Simulation summary

According to DFT-LDA, Pca2₁ ZrO2 with 6.25% Lu on cation sites, compensated by vacancies on 1.56% of O sites (biaxially strained (+2%) (111) film, single Zr30Lu2O63 SQS, coherent polarization reversal, O-crossing path through Pbcm (cation planes traversed)) (remark: not checked against measurements) has a transition-state energy for polarization switching, relative to the initial polar state of 154.7 meV per formula unit, an energy of the switched state relative to the initial state, with the dopant sites unchanged of -3.5 meV per formula unit and a spontaneous polarization Ps (half the switched charge along c) of 69.8 μC/cm².